Calculated properties

polar orthorhombic (Pca21) Hf0.5Zr0.5O2, (101) film at -1% biaxial strain, one quasi-random Hf16Zr16O64 cell by r2SCAN (remark: not checked against measurements) -> calculated electronic band gap 4.60 eV
decomposition CNH* → CN* + H* over Si-terminated IrSi(011), indexed with b < a < c by r²SCAN+rVV10//rev-vdW-DF2 (remark: the same calculation in rev-vdW-DF2 missed its lab check) -> forward barrier Ea,fwd, referenced to the adsorbed reactant 1.31 eV
hexagonal SiC (silicon carbide) [P63mc], Ti dopant on the Si sublattice at the C core of the 90° Shockley partial on the basal plane, 4H polytype, Burgers vector 1/3⟨1-100⟩, line along ⟨11-20⟩, glide plane (0001), core structure: glide set, with the double-period reconstruction, one defect per 12.3 Å of line by r2SCAN (remark: this method missed its lab check in Si) -> binding energy to the dislocation in charge state 0 (positive = attractive) 0.74 eV
Cl adsorbed on clean Si(100)-p(2×2) with tilted dimers, 8.5 atoms/nm², reaction HCl(g) → Cl(surface) + 1/2 H2(g), periodic surface cell, 1.18 nm² in area by RPBE//r²SCAN+rVV10 (remark: r2SCAN+rVV10 missed its lab check on metals; a rebuilt layer, which a real surface needn't reach) -> mean ΔE_rxn from zero up to this coverage -1.08 eV
Cl-covered Ti(0001) (0.8 Cl atoms per nm² on the terrace), etch step *Ti + *Cl → TiCl(g) (the Ti is an adatom, and takes Cl from the terrace), periodic surface cell, 1.19 nm² in area by r²SCAN+rVV10 (remark: r2SCAN+rVV10's magnetism here may be an artefact; the saddle may be that of another motion) -> interatomic Ti-Cl distance in the activated complex (bond made by the reaction) 3.99 angstrom, Ti-Cl interatomic distance at the saddle point, shorter of two bonds the reaction breaks 2.44 angstrom, r‡(Ti-Cl), longer of two cleaved bonds 3.15 angstrom, lower bound on the imaginary frequency of the transition state 77 cm⁻¹
polar orthorhombic (Pca21) ZrO2 with Co on 3.12% of the cation sites and compensating vacancies on 1.56% of the O sites, stress-free, one quasi-random Zr31CoO63 cell by PBEsol (remark: not checked against measurements) -> unit-cell edge length a 5.249 angstrom, b lattice parameter 5.047 angstrom, c-axis length 5.079 angstrom
reduced-density amorphous InGaZnO4 (ρ = 4.75 g cm⁻³), In atom (bonded to 4 O; 3.86 Å from the defect) at an O vacancy (charge 0; the missing O was bonded to 3 In; nearest metals In at 1.8 Å, In at 1.9 Å, In at 2.3 Å, Ga at 3.2 Å and Zn at 3.6 Å) by LAK on r²SCAN geometries (remark: such values missed their lab check, which had only other elements; a learned potential made the glass) -> ¹¹⁵In NQCC (C_Q) -113 MHz
the aqueous equilibrium [Co(C2O4)(H2O)4] + C2O4²⁻ ⇌ [Co(C2O4)2(H2O)2]²⁻ + 2 H2O, ligand, in any protonation state: oxalate by PBE0-D3(BJ)/SMD//B3LYP-D4 with no outer waters (remark: the same calculation in ωB97M-V/SMD missed its lab check; the method's mean absolute error on like measurements is 8.8 log units) -> log10 of the association constant at 25 °C 9.4
clean Ru(0001), reaction [C2H5S]* + Ru(EtCp)2 → EtCp* + [C2H5S]Ru(EtCp) (Ru(EtCp)2 = bis(ethylcyclopentadienyl)ruthenium) at a full inhibitor layer of ethanethiol (bound by EtSH → C2H5S* + ½ H2; 6.3 per nm²), cell footprint 1.57 nm², gas pressure set to 10 Pa by transition-state theory on optB88-vdW//r²SCAN+rVV10 (remark: not checked against measurements; a structure isn't fully relaxed; an inhibitor lifts off the surface, over an unknown barrier; from a constrained structure, not a true saddle; with estimated vibrations) -> decadic logarithm of the rate coefficient in s⁻¹ for reaction out of the adsorbed state at 250 °C -38.1
single gas-phase pair of neutral F and In atoms, minimum-energy electronic state among those found by scalar-relativistic r²SCAN -> HOMO energy at 1.1 Å -3.01 eV, HOMO energy at 1.2 Å -3.90 eV, HOMO energy at 1.3 Å -4.61 eV, HOMO energy at 1.4 Å -5.15 eV, HOMO energy at 1.5 Å -5.56 eV, HOMO energy at 1.6 Å -5.89 eV
second transition state in the aqueous cleavage of the Ga-O bond of [Ga(OH)3-OSi(OH)3]⁻ (a cluster model of a silicate of Ga) by H3PO4, 3 further explicit waters, etchant at 1 mol/L, a path on which the metal first binds the new group; at this point: H transfer by ωB97M-V/SMD//B3LYP-D4 -> bond order (Wiberg) of the Ga–O linkage to the departing fragment 0.41, net atomic charge of the gallium centre from intrinsic atomic orbitals 1.32 e, leaving-oxygen IAO charge -0.91 e
gaseous Si(nPr)(OMe)⁺, doublet, cation of: methoxo(propyl)silicon by ωB97X-D3(BJ) -> Si(center)–C(ligand) distance 1.875 angstrom, distance between the silicon and oxygen atoms 1.572 angstrom, carbon–silicon–oxygen angle 113 degrees